Within DFT (r2SCAN), Y8As3Te4S [R-3m] is found to have a lattice constant a of 8.335 Å and a lattice constant c of 21.16 Å.
Within WC, a substitutional antimony impurity at the magnesium site (Sb(Mg)) in orthorhombic MgO₃V [Cmcm, No. 63] (1 in 6) is found to have a net spin moment of the cell of 7 μB and a largest spin moment on one atom of 1.762 μB.
Within DFT (r2SCAN), a neutral silver vacancy defect (Vac(Ag)) (8-fold site) in orthorhombic Ag₃F₇Fe [Cmmm, No. 65] (33-atom cell) (remark: not the ground state) is found to have a mean outward shift of the defect site's first shell of neighbours of 0.213 Å and a largest shift of a host atom of 0.377 Å.
Within WC, a neutral Cu vacancy (site 2 of 2) in MgCu6Al [P-6m2] (24-atom cell, from the pure elements) (remark: doubtful: it includes the strain energy of another functional's geometry) is found to have a formation energy of 1.03 eV.